## cubic Ag1 Ba2 Bi1 O6 [Fm-3m]
r²SCAN results
unscreened plasma energy of the conduction electrons: 3.07 eV
lowest plasmon excitation energy: 3.54 eV
transparency window width above the plasmon energy: 0.00 eV
negative of the ratio of the real to the imaginary part of the permittivity at 633 nm: 0.09
solar-weighted absorptance of an optically thick sample: 54 %
luminous transmittance T_lum for a 10 nm thin film: 55 %

## monoclinic Cs1 Cu1 F6 Rb1 [C2]
r²SCAN results
computed Eg: 0.4 eV

## tetragonal B2 Cr1 Ti2 [P4/mbm]
r²SCAN results
stiffness matrix element C11: 449 GPa
stiffness matrix element C12: 101 GPa
stiffness matrix element C13: 104 GPa
stiffness matrix element C33: 372 GPa
stiffness matrix element C44: 204 GPa
stiffness matrix element C66: 182 GPa

## Eu5(PO4)3Cl [P63/m]
r²SCAN results
hole effective mass along the c axis: 28 m_0